Relaxed structures from a DFT study of a free-standing 0.73 nm thick (100) film of PtAl (P213); 6 atomic layers, both faces Al/Pt-terminated and cut 0.92 Å above the next Al/Pt layer, with 4.2 N atoms/nm² adsorbed in an ordered layer on the top face

They can include metastable forms, forms that only their symmetry keeps from distorting, and reference structures, such as a clean host or a free molecule. Many lattices were held, and may come from another functional.

A film (6 Al, 1 N and 6 Pt atoms), relaxed in PBEsol:
13
Lattice="4.8774 0 0 0 4.8774 0 0 0 20.8" pbc="T T F"
Al 0.858 1.753 7.644
Pt 1.751 4.122 7.721
Al 4.197 4.077 8.329
Pt 3.294 1.651 8.463
Pt 0.812 0.738 9.999
Al 1.803 3.165 10.063
Al 3.253 0.685 10.824
Pt 4.245 3.203 10.882
Al 0.767 1.553 12.415
Pt 1.738 4.024 12.601
Pt 3.232 1.581 13.136
Al 4.339 3.812 13.443
N 2.995 4.817 14.189

A film (6 Al, 1 N and 6 Pt atoms), relaxed in PBEsol:
13
Lattice="4.8774 0 0 0 4.8774 0 0 0 20.8" pbc="T T F"
Al 0.879 1.759 7.642
Pt 1.746 4.159 7.682
Al 4.201 4.137 8.307
Pt 3.317 1.682 8.463
Al 1.754 3.224 9.964
Pt 0.778 0.824 10.077
Pt 4.19 3.218 10.804
Al 3.235 0.785 10.884
Pt 1.664 4.193 12.319
Al 0.632 1.571 12.612
Al 4.113 4.084 13.224
Pt 3.201 1.589 13.278
N 1.543 2.737 13.756

A film (6 Al, 1 N and 6 Pt atoms), relaxed in PBEsol:
13
Lattice="4.8774 0 0 0 4.8774 0 0 0 20.8" pbc="T T F"
Al 0.843 1.72 7.625
Pt 1.71 4.121 7.669
Al 4.165 4.104 8.293
Pt 3.279 1.651 8.444
Al 1.703 3.188 9.955
Pt 0.725 0.791 10.06
Pt 4.137 3.191 10.793
Al 3.176 0.755 10.867
Pt 1.601 4.163 12.312
Al 0.54 1.533 12.586
Al 4.058 4.051 13.222
Pt 3.1 1.576 13.25
N 1.404 2.709 13.753

A film (6 Al, 1 N and 6 Pt atoms), relaxed in PBEsol:
13
Lattice="4.8774 0 0 0 4.8774 0 0 0 20.8" pbc="T T F"
Al 0.875 1.705 7.609
Pt 1.749 4.13 7.615
Al 4.213 4.082 8.248
Pt 3.313 1.613 8.448
Al 1.781 3.167 9.869
Pt 0.779 0.771 10.091
Pt 4.244 3.202 10.712
Al 3.222 0.768 10.867
Pt 1.75 3.94 12.201
Al 0.875 1.552 12.626
Pt 3.22 1.816 13.187
Al 4.147 4.06 13.18
N 4.741 0.716 13.95

A film (6 Al, 1 N and 6 Pt atoms), relaxed in r2SCAN:
13
Lattice="4.8774 0 0 0 4.8774 0 0 0 20.8" pbc="T T F"
Al 0.863 1.692 7.61
Pt 1.733 4.11 7.578
Al 4.206 4.09 8.236
Pt 3.306 1.613 8.442
Al 1.776 3.196 9.849
Pt 0.789 0.797 10.108
Pt 4.232 3.23 10.696
Al 3.221 0.796 10.881
Pt 1.751 3.923 12.202
Al 0.885 1.547 12.653
Pt 3.231 1.805 13.22
Al 4.145 4.047 13.178
N 4.774 0.675 13.949

A film (6 Al, 1 N and 6 Pt atoms), relaxed in PBEsol:
13
Lattice="4.8774 0 0 0 4.8774 0 0 0 20.8" pbc="T T F"
Al 0.838 1.89 7.635
Pt 1.722 4.287 7.712
Al 4.176 4.219 8.315
Pt 3.262 1.771 8.458
Pt 0.732 0.938 10.016
Al 1.74 3.303 9.991
Al 3.219 0.847 10.84
Pt 4.194 3.301 10.812
Pt 1.692 4.327 12.283
Al 0.861 1.848 12.68
Pt 3.228 1.579 13.221
Al 4.11 4.208 13.276
N 4.729 2.664 14.042

A film (6 Al, 1 N and 6 Pt atoms), relaxed in r2SCAN:
13
Lattice="4.8774 0 0 0 4.8774 0 0 0 20.8" pbc="T T F"
Al 0.823 1.874 7.63
Pt 1.703 4.265 7.676
Al 4.166 4.221 8.307
Pt 3.255 1.763 8.447
Pt 0.737 0.956 10.018
Al 1.738 3.323 9.972
Pt 4.189 3.317 10.801
Al 3.218 0.867 10.855
Pt 1.693 4.328 12.282
Al 0.876 1.847 12.715
Pt 3.241 1.553 13.254
Al 4.112 4.19 13.274
N 4.753 2.675 14.051
